Simulation summary

HSE12s predicts that a Ga_Si center (site 5 of 5) in monoclinic W₃Si₅C₈ (space group Cm) (1/10 substitution) has a N(E) within ~0.4 eV of EF of 0.128 states/eV per atom.

r2SCAN+D3(BJ) predicts that a Rh_Sr center (10-fold site) in palmierite-type Sr₃V₂O₈ (1/6 substitution) has a total spin moment ms of the cell of 3 Bohr magnetons.

hybrid DFT (HSE06) predicts that the (010) facet of orthorhombic HfNiGe (space group Pnma) (thickness t = 9.6 Å) has a vacuum work function of 4.37 eV.

DFT (r2SCAN) gives a Cd_Au center in orthorhombic Rb₄Au₂SbBi (space group Amm2) (1/8 substitution) (remark: doubtful) an energy of substitution of 1.04 eV.

DFT (PBEsol) gives the (110) facet of CrCo₂Ge Heusler alloy (thickness t = 8.0 Å) a magnetic moment of 0.67 μB per atom.

DFT (r2SCAN) gives the (100) facet of tetragonal Ti₃Sn (space group I4/mmm) (thickness t = 8.0 Å) an average distance from each atom to its closest neighbor of 2.797 Å, a z_max − z_min of the slab's atomic positions of 6.403 Å and a shortest interatomic contact of 2.756 Å.

DFT (PBEsol) predicts that rhombohedral CsGdS₂ (space group R3̄m) has a computed largest gap near EF of 1.735 eV and a computed energy gap between occupied and unoccupied states of 1.735 eV.

hybrid DFT (HSE06) gives the (112̄0) facet of rhombohedral Pb₃CdS₂Se₂ (space group R3̄m) (thickness t = 6.2 Å) a conduction band minimum below the vacuum level of 4.20 eV.

rMS-RPBEl predicts that the (110) facet of monoclinic In₂Te (space group C2/m) (thickness t = 12.4 Å) has a vacuum work function of 4.03 eV.

DFT-LDA predicts that tetragonal Zn₂CdInGa₂ (space group P4mm) (remark: doubtful: it includes the strain energy of another functional's geometry) has an energy of mixing ΔE_mix (reference states: ZnInGa and ZnCdGa, both in space group P4/nmm) of 2.316 meV atom⁻¹.

DFT (PBEsol) predicts that a Ge_C center in hexagonal HfZrCS (space group P6̄m2) (1/8 substitution) has a N(E) within ~0.4 eV of EF of 0.227 states/eV per atom.

DFT-LDA gives the (100) facet of tetragonal TiTaSb (space group I4/mmm) (thickness t = 8.0 Å) (remark: doubtful: it includes the strain energy of another functional's geometry) a surface energy per unit area of 1.90 J/m^2.

rVV10 gives TaMoS2Se2 (space group Pmc21) a N(E) within ~0.4 eV of EF of 0.532 states/eV per atom.

hybrid DFT (HSE06) predicts that tetragonal LaPtInGa₂ (space group P4/nmm) has a N(E) within ~0.2 eV of EF of 0.361 states/eV per atom.

WC gives the (110) surface of MgYAu2 (space group P4/mmm) (9.6 Å film) (remark: doubtful: it includes the strain energy of another functional's geometry) a surface energy per unit area of 0.96 J/m^2.

DD-RSH-CAM gives monoclinic Ac₂MnNiO₆ (space group C2/m) a computed largest gap near EF of 2.734 eV, a computed energy gap between occupied and unoccupied states of 2.734 eV and a maximum site-projected spin moment of 3.083 Bohr magnetons.